Calculated properties

RuO2 (P42/mnm), ε_biax = +2.4% in the (001) plane; GGA-PBE; DOS within ~0.2 eV of E_F 0.699 states/eV per atom
ScAuGe (P4/nmm); GGA-PBEsol; DOS within ~0.4 eV of E_F 0.482 states/eV per atom; ΔE relative to the F-43m configuration 357.5 meV atom⁻¹